First-principles data

## MgZr2 (space group C2/m)
DFT-PBEsol results
density of states N(E) averaged over approximately E_F ± 0.4 eV: 0.921 states/eV per atom

## CaLa2CoBi intermetallic (space group P2/m, #10), barium at the lanthanum position (Ba_La), 1-in-12 replacement
vdW-DF-C09 results
remark: doubtful: it includes the strain energy of another functional's geometry
substitution energy E_sub: 0.49 eV

## LaNiSb (lanthanum nickel antimonide) (space group P6_3/mmc, #194), (11-20) surface plane, 4.4 Å thin film
DFT-HSE06 results
remark: doubtful: this k-mesh is coarse for a metal
conduction band minimum below the vacuum level: 3.43 eV

## Mg4GaSn, (101) film, about 11 Å thick ({111} on the underlying cubic axes), with Al for the outermost Mg
DFT-PBEsol results
remark: doubtful
density of states N(E) averaged over approximately E_F ± 0.2 eV: 0.360 states/eV per atom

## Cr5Al intermetallic (space group P4/mmm, #123)
r2SCAN+rVV10 results
remark: doubtful
density of states N(E) averaged over approximately E_F ± 0.2 eV: 0.127 states/eV per atom
electron spin polarization in an energy window around E_F: -57.53 %
maximum atom-resolved spin moment: 2.664 μ_B

## PtSSe (space group C2/m), sheet, 4 layers
HSE06+D3 results
calculated bandgap: 1.07 eV

## KRb3Na2Ir2Br12 (space group Cm, #8)
PET-MAD-S 1.6 (machine-learned potential) results
ΔH_f: -1.45 eV atom⁻¹

## Mg2HgZn3S6 (space group Cm), neutral Zn vacancy (site 3 of 3), 36-atom cell, from the pure elements
DFT-HSE06 results
formation energy: 4.21 eV

## IrIn6 (space group P4/mmm)
DFT-HSE06 results
density of states N(E) averaged over approximately E_F ± 0.4 eV: 0.389 states/eV per atom

## hexagonal molybdenum phosphide, fluorine at the phosphorus position (F_P), x_F = 25%
DFT-r2SCAN results
lattice parameter along the a axis: 3.119 Å
cell length c: 3.355 Å
mean dopant–neighbour distance over the 6 closest atoms: 2.531 Å
change in cell volume per atom: -1.851 %

## Ag2ClF2 (space group Fddd), Te substituting for Cl, 1 in 6
DFT-r2SCAN results
lattice parameter along the a axis: 7.887 Å
unit cell dimension b: 9.089 Å
cell length c: 9.501 Å
mean dopant–neighbour distance over the 2 closest atoms: 2.646 Å
change in cell volume per atom: 1.222 %

## Sc3HfSn2C2 (scandium hafnium tin carbide) (space group P3m1, #156), neutral scandium-on-hafnium antisite (Sc_Hf), 32-atom supercell, referenced to the pure elements
PET-OMat-S (machine-learned potential) results
formation energy: 0.26 eV

## Ta8Co intermetallic (space group I4/mmm, #139)
DFT (LDA) results
density of states N(E) averaged over approximately E_F ± 0.4 eV: 0.994 states/eV per atom

## Ta3V2Mo3 intermetallic (space group Immm, #71), (010) surface plane, 9.0 Å thin film
r2SCAN+SOC results
density of states N(E) averaged over approximately E_F ± 0.2 eV: 0.885 states/eV per atom

## Sn5GeSi2C4 (space group P1, #1)
MACE-MPA-0 (machine-learned potential) results
transverse sound velocity v_t of the polycrystalline aggregate: 1.624 km/s
Θ_D (elastic): 204.8 K

## Sr2CaIn2As4 (space group P-1), neutral O interstitial, 36-atom cell, from the pure elements
BEEF-vdW results
remark: doubtful: it includes the strain energy of another functional's geometry
formation energy: -2.11 eV